optB88-vdW//rev-vdW-DF2 run on the reaction SiHI2* → SiI2* + H* on Si-terminated Mo3Si(110) precovered with 5.9 O per nm², 1.35 nm² cell (remark: not checked against measurements; the layer rearranges into a higher form than its reference, and a lower one may exist; an adsorbed state may be short-lived) finished: ΔE_rxn (species adsorbed separately) = 0.55 eV
rev-vdW-DF2 run on reaction SiH3Cl* → SiH3* + Cl* on Si-terminated IrSi(011) (axes b < a < c) precovered with 8.9 Cl per nm², A = 1.57 nm² (remark: not checked against measurements) finished: ΔE_rxn (species adsorbed separately) = -0.56 eV
optB88-vdW//rev-vdW-DF2 run on decomposition of surface-bound CH3CH2CHC to surface-bound CH3CHCHC and hydrogen adatom on Ir(100) (remark: not checked against measurements) finished: ΔE_rxn (species adsorbed separately) = -0.30 eV
optB88-vdW//rev-vdW-DF2 run on reaction Cu(hfac)(vtms)* + H* → Cu(vtms)* + Hhfac* on Al/Cu-terminated θ-CuAl2(101), Hhfac: hexafluoroacetylacetone (enol), hfac: hexafluoroacetylacetonate, vtms: vinyltrimethylsilane, SiC5H12 (remark: this method puts whole depositions too far uphill) finished: ΔE_rxn (species adsorbed separately) = -0.09 eV
HSE06-D3(BJ)//r2SCAN+rVV10 run on hydroxylated monoclinic HfO2(-111), with 2.3 terminal OH and 2.3 bridging OH per nm², reaction O-H* + SiBr4 → O-SiBr3* + HBr (first ligand exchange), simulation cell of area 1.31 nm² (remark: not checked against measurements; other bonds change too) finished: E(separated products) − E(separated reactants) = -1.10 eV, volatile by-product desorption energy = 0.02 eV
RPBE//rev-vdW-DF2 run on SiCl2CH3* dissociation into CH3* and SiCl2* on the Co/Si-terminated CoSi2(110) surface (remark: not checked against measurements) finished: ΔE_rxn (species adsorbed separately) = 0.29 eV
r2SCAN+rVV10//rev-vdW-DF2 run on cyclo[C(CH2CH3)CH2CH2CH2CH]* -> cyclo[C(CH2CH3)CH2CH2CHCH]* + H* on Al-terminated NiAl(100) (remark: not checked against measurements) finished: ΔE_rxn (species adsorbed separately) = -0.41 eV
optB88-vdW//rev-vdW-DF2 run on the reaction HCOOH* → COOH* + H* on Mo(110) precovered with 2.3 (EtCp) per nm², 1.75 nm² cell (remark: not checked against measurements) finished: ΔE_rxn (species adsorbed separately) = -0.25 eV
r2SCAN+rVV10//rev-vdW-DF2 run on HCOOH* dissociation to HCOO* + H* on PF3/Rh(111) with 3.0 PF3 species/nm², A = 1.01 nm² (remark: not checked against measurements; the slab's lower magnetic state isn't used) finished: ΔE_rxn (species adsorbed separately) = -0.76 eV
r2SCAN+rVV10 run on bare β-Si3N4(0001), reaction ZrCl4 → ZrCl3* + Cl* (dissociative adsorption), 1.50 nm² cell (remark: not checked against measurements; other bonds change too) finished: E(product) − E(separated reactants) = -5.95 eV
optB88-vdW//rev-vdW-DF2 run on AlFI(ads) → AlI(ads) + F(ads) on Al-terminated Ni2Al3(10-11) (remark: this method puts whole depositions too far uphill) finished: ΔE_rxn (species adsorbed separately) = -0.27 eV
RPBE//r2SCAN+rVV10 run on amorphous SiO2 with 2.1 OSiMe3 and 2.1 OH per nm², etch step (*O)3Si(OH) + HF(g) + NH3(g) → (*O)2SiF(OH) + *OH + NH3(g) (HF breaking the Si-O back bond, with NH3 as the proton's relay), at the Si that starts bonded to O at 1.60, O at 1.61, O at 1.62 and O at 1.65 Å, whose 1.61 Å bond breaks, 1.45 nm² cell (remark: not checked against measurements; one patch of a glass that a learned potential made; one site of one small amorphous model) finished: E(separated products) − E(separated reactants) = 1.30 eV, energy of the separated products relative to the separated reactants for the best site found = -0.65 eV, reaction energy from separated reactants to adsorbed products = 1.07 eV
RPBE//rev-vdW-DF2 run on reaction Ti(CH3)Cp2* → Ti(CH3)(Cp)* + (Cp)* on Si-terminated C49-TiSi2(021) (axes a < c < b) (remark: this method puts whole depositions too far uphill) finished: ΔE_rxn (species adsorbed separately) = -0.03 eV
optB88-vdW//rev-vdW-DF2 run on reaction Al(C2H5)(Cp)* → Al(C2H5)* + (Cp)* on Al/Sc-terminated Al3Sc(111) (remark: this method puts whole depositions too far uphill) finished: ΔE_rxn (species adsorbed separately) = -0.85 eV
optB88-vdW//rev-vdW-DF2 run on elementary step Al(N(CH3)2)2(Me-amd)* → Al(N(CH3)2)2* + Me-amd* on the mixed Al/Ru termination of RuAl(110), Me-amd: N,N'-dimethylacetamidinate (remark: this method puts whole depositions too far uphill) finished: ΔE_rxn (species adsorbed separately) = -0.12 eV
r2SCAN+rVV10//rev-vdW-DF2 run on the reaction SiH3CH3* → SiH2CH3* + H* on Si-terminated PtSi(011) (axes b < a < c) precovered with 5.1 F per nm², 1.58 nm² cell (remark: not checked against measurements; it may split as it lands) finished: ΔE_rxn (species adsorbed separately) = -0.04 eV
r2SCAN on r2SCAN+rVV10 geometries run on amorphous phase of Na2Si2O5, reaction Na-O + NH3 → Na-NH2 + H-O of one molecule with one Na-O bond, a single bond of length 2.27 Å selected for low TS energy, target Na bound to 4 O, departing O bound to 1 Si plus 3 Na at 88°, 120° and 139° from the bond (remark: the same calculation in r2SCAN+rVV10 missed its lab check on reaction energies; a learned potential made the glass; other bonds change too; the search is unsure in glasses with a metal; includes a lasting rearrangement of the glass) finished: reaction energy relative to the gas-phase molecule and the pristine glass (negative = exothermic) = 0.38 eV
RPBE//rev-vdW-DF2 run on the reaction SiH3CH3* → CH3* + SiH3* on Ni/Si-terminated NiSi(111) precovered with 1.9 dmap per nm², 1.54 nm² cell, dmap: 1-dimethylamino-2-propoxide (remark: not checked against measurements; an adsorbed state may be short-lived; the layer has a lower arrangement that the search missed) finished: ΔE_rxn (species adsorbed separately) = -1.17 eV
r2SCAN+rVV10//rev-vdW-DF2 run on reaction RuO(EtCp)* → RuO* + (EtCp)* on Ru(10-11) (remark: this method puts whole depositions too far uphill) finished: ΔE_rxn (species adsorbed separately) = -0.45 eV
optB88-vdW//rev-vdW-DF2 run on the reaction SiH3Br* → SiH2Br* + H* on Si-terminated HfSi(210) (axes b < c < a) (remark: not checked against measurements) finished: ΔE_rxn (species adsorbed separately) = 0.02 eV
r2SCAN+rVV10//rev-vdW-DF2 run on Si3H8* → SiH3SiHSiH3* + H* on CoSi(100) (Co/Si-terminated) with 1.3 nm⁻² of preadsorbed N,N'-diisopropylacetamidinate, 1.56 nm² cell, iPr-amd: N,N'-diisopropylacetamidinate (remark: not checked against measurements; an adsorbate has partly split; an adsorbed state may be short-lived; it may split as it lands; the slab's lower magnetic state isn't used) finished: ΔE_rxn (species adsorbed separately) = 0.18 eV
RPBE//rev-vdW-DF2 run on H2O2* dissociation to 2 OH* on Pt(111) (remark: not checked against measurements) finished: ΔE_rxn (species adsorbed separately) = -1.28 eV
HSE06-D3(BJ)//r2SCAN+rVV10 with a ωB97M-V cluster correction run on 4H-SiC(000-1) slab whose top C atoms each carry one H, etch step (*Si)3CH + F(g) → (*Si)3C• + HF(g) (F• taking H), cell area 0.98 nm² (remark: not checked against measurements; on the hexagonally stacked one of this polytype's two terraces) finished: E_rxn, isolated reactants to isolated products = -1.45 eV, reaction energy from the separated reactants to the adsorbed products, before desorption = -1.82 eV, ΔE_des of the gaseous product = 0.37 eV
optB88-vdW//rev-vdW-DF2 run on reaction ZrCp2Cl2* + SiCl3* → ZrCp2Cl* + SiCl4* on Si-terminated ZrSi2(021) (axes c < a < b) (remark: this method puts whole depositions too far uphill) finished: ΔE_rxn (species adsorbed separately) = 1.33 eV